Simulation summary

Formula; Theory; Remark; Adsorption Gibbs free energy ΔG_ads(T, p) at T = 200 °C and p = 10 Pa, harmonic approximation [eV]; Adsorption Gibbs free energy ΔG_ads(T, p) at T = 300 °C and p = 10 Pa, harmonic approximation [eV]; Adsorption Gibbs free energy ΔG_ads(T, p) at T = 400 °C and p = 10 Pa, harmonic approximation [eV]
O2 adsorbed on Rh(211); r²SCAN+rVV10//rev-vdW-DF2; "the same calculation in rev-vdW-DF2 missed its lab check on binding energies; some starts fell apart, so it may be short-lived; the slab's lower magnetic state isn't used"; -0.94; -0.70; -0.45
Mo(111) slab with adsorbed atomic Br; RPBE//rev-vdW-DF2; the same calculation in rev-vdW-DF2 missed its lab check on binding energies; -2.58; -2.38; -2.18